First-principles data

Q: What does DFT (r2SCAN) give for Mn3Ge2 in R-3m, no. 166?
A: The net magnetization is 1.59 μB/atom.